First-principles data

BaSrZr2O6 [Cmmm] / PBEsol / relative total energy (I-42m phase taken as zero): 9.69 meV atom⁻¹
Al2SeS [R3m], at 3 GPa / LDA / cell volume per atom: 21 Å³/atom
Zn3InScO6 [No. 160], +2% [11-20] uniaxial strain / PBEsol / calculated minimum direct energy gap: 0.981 eV
Hg3S2Te [No. 119] / HSE03 / calculated bandgap energy: 0.0 eV
ordered In0.5Ga0.5Se, sheet, +0.75% in-plane biaxial strain / r²SCAN (remark: doubtful) / E_vac − E_CBM: 4.5 eV
LuPtSn2 [No. 123] / PBEsol / cell volume per atom: 21 Å³/atom
TiTa2NbAl8 [No. 44] / PET-OMAD-S (machine-learned potential) / lowest q = 0 optical phonon frequency ν_opt (minus sign if imaginary): 85.94 cm^-1
ordered Rb0.5Na0.5BiO2 [No. 5] / PBE / ⟨dNN⟩ (Na site, 6-fold coordination): 2.774 Å